PBEsol gives orthorhombic C3 Ge1 Pb2 Si2 (space group #42) (remark: doubtful: the cell and its end members may not have kept one structure) a PbSiGe₂–PbSiC₂ mixing energy (P4̄m2 endmembers as reference) of 147.7 meV per atom.
r2SCAN predicts that a thin film exposing the (001) face of Ge2 Mo1 (ca. 12 Å thick, outermost germanium exchanged for aluminum) has a density of states within about 0.2 eV of the Fermi energy of 0.745 states/eV per atom.
PET-OMat-S (machine-learned potential) gives the (001) surface plane of monoclinic Au2 Cu3 (space group #12) (film 5.6 angstroms in thickness) a γ_surf of 1.14 J/m2. When Cu0.6Au0.4 (alloy) is measured, the mean surface energy is 0.93 J/m² (1123 K).
PBEsol gives monoclinic Cs4 Ni1 Pd1 Sb4 (space group #12) a calculated smallest direct gap of 0.579 eV.